{"compound": "hexagonal copper cobalt sulfide CuCoS₂", "space_group": "P-6m2, No. 187", "method": "DFT-LDA", "density of states within about 0.4 eV of the Fermi energy [states/eV per atom]": 0.809, "spin polarization around the Fermi energy [%]": -35.73, "maximum local spin moment [Bohr magnetons]": 1.319}
{"compound": "HfNbZrTiO8", "space_group": "I-4", "system": "+2.4% biaxial strain in the (001) plane", "method": "DFT (PBE)", "remark": "doubtful", "density of states within about 0.4 eV of the Fermi energy [states/eV per atom]": 0.340, "spin polarization around the Fermi energy [%]": 30.72, "elastic strain energy [meV/atom]": 16.70}
{"compound": "monoclinic Ru-Pt-Ag-Al compound RuPtAg₂Al₈", "space_group": "C2, No. 5", "method": "DFT (PBEsol)", "density of states within about 0.4 eV of the Fermi energy [states/eV per atom]": 0.456}
{"compound": "orthorhombic niobium tungsten molybdenum selenide NbW₂MoSe₈", "space_group": "Pmm2, No. 25", "method": "rev-vdW-DF2", "remark": "doubtful: the average over energy may be far from the value at the Fermi level itself, and can even change the other way", "density of states within about 0.4 eV of the Fermi energy [states/eV per atom]": 0.269}
{"compound": "orthorhombic hafnium silicide HfSi", "space_group": "Pnma, No. 62", "system": "lattice fixed to that of TiSi", "method": "DFT (PBE)", "density of states within about 0.4 eV of the Fermi energy [states/eV per atom]": 0.234}
{"compound": "tetragonal barium tantalum hafnium oxide Ba₃TaHf₂O₉", "space_group": "P4/mmm, No. 123", "method": "r2SCAN meta-GGA", "density of states within about 0.4 eV of the Fermi energy [states/eV per atom]": 0.147}
{"compound": "rhombohedral Pd-Co compound PdCo", "space_group": "R-3m, No. 166", "method": "DFT-LDA", "remark": "not the ground state", "density of states within about 0.4 eV of the Fermi energy [states/eV per atom]": 1.658, "maximum local spin moment [Bohr magnetons]": 1.835, "measured": "PdCo (phase not stated): ordered moment = 2 μB (for Co, neutron diffraction)"}
{"compound": "monoclinic tantalum niobium vanadium nitride Ta₂Nb₂V₃N₇", "space_group": "C2/m, No. 12", "system": "+2.4% (001) biaxial strain, out-of-plane dimension fixed", "method": "r2SCAN meta-GGA", "density of states within about 0.4 eV of the Fermi energy [states/eV per atom]": 0.544, "elastic strain energy [meV/atom]": 20.57, "direction-averaged in-plane stress σ_ip (positive for tension) [GPa]": 13.21}
{"compound": "MnFePtNi9", "space_group": "P4mm", "method": "revPBE", "density of states within about 0.4 eV of the Fermi energy [states/eV per atom]": 1.107, "spin polarization around the Fermi energy [%]": -41.72, "maximum local spin moment [Bohr magnetons]": 3.289}
{"compound": "orthorhombic Fe-Bi compound FeBi", "space_group": "Cmcm, No. 63", "method": "DFT (PBE)", "remark": "not the ground state; doubtful: the average over energy may be far from the value at the Fermi level itself, and can even change the other way", "density of states within about 0.4 eV of the Fermi energy [states/eV per atom]": 1.232}
{"compound": "monoclinic Sn₂SiGe₃", "space_group": "Cm, No. 8", "system": "uniaxially strained by +1.5% along [010]", "method": "MS2", "density of states within about 0.4 eV of the Fermi energy [states/eV per atom]": 0.084}
{"compound": "AuCu9In2", "space_group": "P3m1", "method": "AM05", "density of states within about 0.4 eV of the Fermi energy [states/eV per atom]": 0.335}
{"compound": "Sn3ReS8", "space_group": "P-6m2", "system": "on the lattice of Mo3ReS8", "method": "DFT-LDA", "density of states within about 0.4 eV of the Fermi energy [states/eV per atom]": 0.618}
{"compound": "monoclinic Au-Cu-Sn-Bi compound AuCu₅Sn₄Bi₂", "space_group": "Cm, No. 8", "method": "DFT (PBEsol)", "density of states within about 0.4 eV of the Fermi energy [states/eV per atom]": 0.374}
{"compound": "LiNbSO", "space_group": "Pmm2", "method": "DFT (PBEsol)", "density of states within about 0.4 eV of the Fermi energy [states/eV per atom]": 0.354}
{"compound": "rhombohedral sodium iron platinum oxide Na₃Fe₃PtO₈", "space_group": "R-3m, No. 166", "method": "DFT (PBE)", "remark": "not the ground state; doubtful: the cells may be in different spin or electronic states, so their differences needn't come from the stated change", "density of states within about 0.4 eV of the Fermi energy [states/eV per atom]": 0.421, "spin polarization around the Fermi energy [%]": -9.46, "maximum local spin moment [Bohr magnetons]": 3.846}
{"compound": "orthorhombic Co₅NiGe₃Si₃", "space_group": "Imm2, No. 44", "method": "DFT (PBEsol)", "density of states within about 0.4 eV of the Fermi energy [states/eV per atom]": 0.687, "spin polarization around the Fermi energy [%]": -26.83, "maximum local spin moment [Bohr magnetons]": 0.562}
{"compound": "Ta3NbAl8", "space_group": "P3m1", "method": "DFT-LDA", "density of states within about 0.4 eV of the Fermi energy [states/eV per atom]": 0.557}
{"compound": "TiNb3O8", "space_group": "Immm", "method": "PW91", "density of states within about 0.4 eV of the Fermi energy [states/eV per atom]": 0.434}
{"compound": "VO2", "space_group": "Pa-3", "system": "at 8 GPa", "method": "DFT (PBE)", "density of states within about 0.4 eV of the Fermi energy [states/eV per atom]": 0.660, "spin polarization around the Fermi energy [%]": 98.01, "maximum local spin moment [Bohr magnetons]": 1.125}
{"compound": "Ni9Pt2Pd", "space_group": "P4/mmm", "method": "revTPSS", "density of states within about 0.4 eV of the Fermi energy [states/eV per atom]": 1.400, "spin polarization around the Fermi energy [%]": -63.10, "maximum local spin moment [Bohr magnetons]": 0.753}
{"compound": "hexagonal barium strontium manganese nitride Ba₃Sr₃Mn₂N₆", "space_group": "P-6, No. 174", "system": "+4.5% (0001) biaxial strain, out-of-plane dimension fixed", "method": "DFT (PBEsol)", "density of states within about 0.4 eV of the Fermi energy [states/eV per atom]": 0.458, "spin polarization around the Fermi energy [%]": 56.86, "maximum local spin moment [Bohr magnetons]": 1.106, "elastic strain energy [meV/atom]": 15.52, "direction-averaged in-plane stress σ_ip (positive for tension) [GPa]": 2.336}
{"compound": "tetragonal tin zirconium platinum sulfide Sn₃ZrPtS₇", "space_group": "I4mm, No. 107", "system": "lattice fixed to that of Pb₃ZrPtS₇", "method": "DFT (PBEsol)", "remark": "doubtful", "density of states within about 0.4 eV of the Fermi energy [states/eV per atom]": 0.260}
{"compound": "monoclinic hafnium tantalum niobium nitride HfTaNbN₃", "space_group": "Cm, No. 8", "method": "DFT (PBE)", "density of states within about 0.4 eV of the Fermi energy [states/eV per atom]": 0.321}